Within isotropic Eliashberg theory in PBEsol, PdSb5 in P-3m1 is found to have a superconducting temperature by isotropic Eliashberg theory of 5.4 K.
Within BEEF-vdW, Na$_3$NbSbO$_{14}$P$_3$ in #9 is found to have a density of 3.45 g/cm³.
Within HSE06, ReK$_2$NCl$_4$ in #99 is found to have a calculated band gap of 2.05 eV.
Within HSE06, K$_3$PS$_3$ in #160 is found to have a calculated band gap of 3.66 eV.
Within r2SCAN, CeRuH3 in Pm-3m is found to have a volume of 10.4 Å³ per atom.
Within r2SCAN, La2Cu in Cmcm is found to have an energy of formation of -0.09 eV per atom.
Bi2Ge2TeSe4 in P-3m1 was studied in r²SCAN+rVV10, where its energy of formation equals -0.28 eV per atom.
Within HSE06, VBiSr$_2$O$_6$ in #36 is found to have a calculated least direct gap of 4.19 eV.
Zr$_2$Ba$_3$Te$_2$S$_5$ in #139 was studied in r²SCAN, of the electrons alone, at long wavelengths, where its birefringence equals 0.082 and its refractive index equals 2.939.
Within r2SCAN, Ni$_2$MgLa$_2$ in #127 is found to have a density of 6.15 g/cm³, an energy above competing phases of -6 meV/atom, a cohesive energy of 4.02 eV/atom and a states at Fermi level of 0.71 per eV per atom.
Within the Bethe-Salpeter equation (on r²SCAN's bands), strontium monoxide in #194 is found to have a binding energy of the lowest singlet exciton by the Bethe-Salpeter equation of 0.574 eV, a height of the first bright exciton above the lowest singlet of 0.000 meV, a separation of the lowest singlet from the first that isn't dark of 0.000 meV, a total oscillator strength of the first bright exciton of 2.15 per nm³, a best-polarised oscillator strength of the first bright exciton of 3.2 per nm³ and a height of the lowest singlet exciton above the lowest triplet of 59.0 meV.
HgMgSrP$_2$ in #11 was studied in r2SCAN, where its density equals 5.26 g/cm³ and its cohesive energy equals 2.97 eV/atom.